ZrGe3Si2N8 [C2], under biaxial strain of +3% in the (001) plane, other dimensions fixed / DFT (PBEsol) / effective mass of electrons: 0.29 mₑ
ordered W0.5Mo0.5O3 [P4mm] / r2SCAN meta-GGA (remark: doubtful) / effective mass of electrons: 0.26 mₑ
Pb3Hf2SnO9 [P4mm] / DFT (PBEsol) / effective mass of electrons: 0.33 mₑ
Si2COS [Cc], -2.4% axial strain in the [010] direction / DFT (PBEsol) (remark: doubtful) / effective mass of electrons: 0.60 mₑ
In2Al3As5 [R3m] / DFT-LDA / effective mass of electrons: 0.05 mₑ
Sr2ScNbO6 [P4/mmm] / DFT (PBE) (remark: doubtful) / effective mass of electrons: 0.42 mₑ
Si2CN4 [Aea2], +1% (001) biaxial strain / DFT (PBE) / effective mass of electrons: 1.08 mₑ
hexagonal diamond (carbon), under biaxial strain of +2% in the (0001) plane, other dimensions fixed / DFT (PBEsol) / effective mass of electrons: 0.38 mₑ; vs experimental value: unstrained C (diamond, Fd-3m): electron mass 0.386 m_e (single crystal, conductivity, time-resolved cyclotron resonance)
Hg2ZnTe3 [C2], -1% biaxial strain in the (001) plane / DFT (PBE) / effective mass of electrons: 0.23 mₑ
InAlB2N4 [R3m] / DFT (PBE) / effective mass of electrons: 0.37 mₑ
yttrium tantalate [P21] / DFT (PBEsol) / effective mass of electrons: 1.39 mₑ
3C-silicon carbide [F-43m], -1.5% (111) biaxial strain / DFT (PBEsol) / effective mass of electrons: 0.29 mₑ; vs experimental value: unstrained SiC (zincblende, F-43m): electron mass 0.31 m_e